DFT results

Hf$_{4}$ReOs$_{3}$ (Im-3m) was studied in BEEF-vdW, where its formation enthalpy equals -0.6 eV per atom. Within r²SCAN+rVV10, FeAlVO4 (Imma) is found to have a formation enthalpy of -2.6 eV per atom. Cs$_{2}$Nb$_{3}$Se$_{6}$ (P6$_{3}$/mcm) was studied in r2SCAN, where its formation enthalpy equals -1.2 eV per atom. Within r2SCAN, VIr2N (R3m) is found to have a formation enthalpy of -0.6 eV per atom. Within r2SCAN, LiMnNiSn (F-43m) is found to have a formation enthalpy of -0.3 eV per atom. HfOSe (P2$_{1}$3) was studied in r²SCAN+rVV10, where its formation enthalpy equals -2.7 eV per atom. Within HSE06+D3, KMg2BiTe (Pnma) is found to have a formation enthalpy of -0.8 eV per atom. Ba$_{2}$La$_{5}$As$_{2}$Se$_{3}$S$_{2}$ (I4/mmm) was studied in PBEsol, where its formation enthalpy equals -1.9 eV per atom.